At the PET-OMat-S (machine-learned potential) level, trigonal NiCoFe in P3m1 shows a volume of 11 Å³ per atom.